Formula, Symmetry, Theory, Remark, E_form [eV per atom], expt.
SrAg2, "Imma, #74", PET-OMat-S (machine-learned potential), -, -0.31, -
GeTe, "Ibam, #72", PET-OMat-S (machine-learned potential), doubtful: it includes the strain energy of another functional's geometry, -0.01, GeTe (R3m): formation enthalpy = -0.169 eV/atom (298 K)
PbSiGe2, "P3m1, #156", MACE-MPA-0 (machine-learned potential), -, 0.23, -
In3Sb3SeTe5S3, "Cm, #8", MACE-MPA-0+D3(BJ) (machine-learned potential), -, -0.31, -